When W3Ta2NbPt6 (space group C2/m) is calculated with PET-OMat-S (machine-learned potential), the formation enthalpy is -0.43 eV/atom.

When tetragonal Ga₅CuCo₄ (space group P4/mmm, #123) is calculated with r2SCAN+rVV10 (remark: doubtful: it includes the strain energy of another functional's geometry), the formation enthalpy is -0.17 eV/atom.